{"formula": "Cd4S2SeTe", "sg": "R3m", "case": "-0.75% uniaxial strain along [1-100]", "xc": "PET-OMAD-S (machine-learned potential)", "volume [Å³/atom]": 27.7}
{"formula": "Ag2Sn", "sg": "Cmcm", "xc": "DFT (r2SCAN)", "volume [Å³/atom]": 20.1}
{"formula": "ordered Sc2In0.5Al0.5", "sg": "P-6m2, no. 187", "xc": "DFT (LDA)", "volume [Å³/atom]": 20.8}
{"formula": "HfZr2NbN4", "sg": "Pmmm", "xc": "DFT-PBEsol", "volume [Å³/atom]": 11.4}
{"formula": "Ga2Al2N3As", "sg": "Cm, no. 8", "xc": "DFT (r2SCAN)", "volume [Å³/atom]": 13.5}
{"formula": "MgAg2SiTe4", "sg": "I-4", "xc": "DFT-PBEsol", "volume [Å³/atom]": 30.3}
{"formula": "Cd2SO", "sg": "P-4m2, no. 115", "xc": "DFT (r2SCAN)", "volume [Å³/atom]": 20.5}
{"formula": "HgZn2S3", "sg": "R3m, no. 160", "xc": "DFT (LDA)", "volume [Å³/atom]": 20.9}
{"formula": "ordered ZnSe0.25S0.5Te0.25", "sg": "I-4, no. 82", "case": "biaxial ε∥ = +1%, (100) plane", "xc": "DFT-PBEsol", "volume [Å³/atom]": 22.1}
{"formula": "TaRuIrAl", "sg": "Pmmm", "xc": "DFT (r2SCAN)", "volume [Å³/atom]": 14.8}
{"formula": "Ba2GeTe2F2", "sg": "P-4m2", "xc": "SCAN+rVV10", "volume [Å³/atom]": 28.7}
{"formula": "AlBN2", "sg": "P-4m2, no. 115", "case": "at a pressure of 5 GPa", "xc": "WC", "volume [Å³/atom]": 7.9}